Computed values

| formula | space group | method | magnetic moment [Bohr magnetons per atom] |
|---|---|---|---|
| NaSrN | P4/nmm | DFT (r2SCAN) | 0.00 |
| Tl8Sb3S9 | Cm | r2SCAN+rVV10 | 0.00 |